PBEsol on r²SCAN+rVV10 geometries run on Wulff-shaped particle of rock salt (Fm-3m) AlN, water chemical potential of -1.5 eV referenced to the isolated H2O molecule at 0 K, from bulk and surface energies alone (remark: the same calculation in r2SCAN+rVV10 missed its lab check) finished: equivalent sphere diameter below which it is more stable than the wurtzite (P63mc) phase (at that phase's density) = 2.3 nm